Computed values

Within SCAN+rVV10, C22Cl14 (C2/m) (remark: doubtful: it includes the strain energy of another functional's geometry) is found to have an enthalpy of formation of 0.0 eV per atom.

WTa3S7Te (Pm) was studied in r2SCAN+rVV10, where its enthalpy of formation equals -1.1 eV per atom.